First-principles data

monoclinic Pt3NiGeSi3 (Pm), biaxially strained by -0.8% in the (001) plane
functional: DFT-PBE
d_max from Pt to its first coordination shell: 3.009 Å
strain along the (001) plane normal: 0.898 %

CuBaF3 (Pm-3m)
functional: SevenNet-0 (machine-learned potential)
wavenumber of the lowest-lying optical phonon at the Brillouin zone centre (negative if imaginary): -36.17 1/cm

HfZrTi2O8 (P2)
functional: DFT (LDA)
effective mass of electrons: 0.72 m₀

trigonal NiCuAl3 (P3m1)
functional: DFT (LDA)
remark: doubtful: it includes the strain energy of another functional's geometry
E_f: -0.5 eV/atom

Na4PtO4 (I4/m)
functional: MACE-MPA-0 (machine-learned potential)
compression modulus: 38 GPa

rhombohedral CaPbSe2 (R-3m)
functional: DFT-PBE
hole conductivity effective mass (directional harmonic mean): 0.295 m₀

rhombohedral SnZnTeSe (R3m)
functional: DFT-PBEsol
remark: doubtful: it includes the strain energy of another functional's geometry
E_f: -0.4 eV/atom

hexagonal TaB2
functional: DFT-PBE
electronic density of states near the Fermi level (within about 0.2 eV): 0.340 states/eV per atom
average v_F: 8.575 10⁵ m/s

tetragonal GeSi5 (I-4m2), biaxially strained by -1% in the (110) plane
functional: GFN1-xTB (tight binding)
strain energy: 1.823 meV/atom
average in-plane stress (tensile positive): -1.322 GPa

trigonal Ag2ClBr (P3m1)
functional: DFT (LDA)
remark: doubtful: it includes the strain energy of another functional's geometry
E_f: -0.4 eV/atom

tetragonal Sr2HfSnO6 (I4/m)
functional: DFT-PBE
wavenumber of the lowest-lying optical phonon at the Brillouin zone centre (negative if imaginary): -80.42 1/cm
relative permittivity ε_r (electronic contribution, averaged over directions): 4.237
directionally averaged long-wavelength refractive index: 2.058
linear birefringence (e-ray index minus o-ray index): 0.028

trigonal TaNb2WC2 (P3m1), (0001)-plane biaxial strain: -3%, cell clamped out of plane
functional: DFT-PBE
calculated E_g: 0.0 eV

SnSi3O8 (C2)
functional: DFT-PBE
effective mass of electrons: 0.83 m₀

tetragonal TaRhIr2 (P4/mmm)
functional: SevenNet-0 (machine-learned potential)
modulus of rigidity (Hill average): 62.30 GPa
modulus of elasticity (Hill average): 175.0 GPa
elastic constant C11: 386.2 GPa
elastic constant C12: 270.9 GPa
elastic constant C13: 259.0 GPa
elastic constant C33: 409.7 GPa

tetragonal Ti5Se4 (I4/m), biaxially strained by -0.75% in the (001) plane
functional: DFT (r2SCAN)
atomic volume: 18 Å^3/atom

hexagonal Zr3Ti2Si3 (P6_3/mcm)
functional: r2SCAN+rVV10
electronic density of states near the Fermi level (within about 0.4 eV): 0.538 states/eV per atom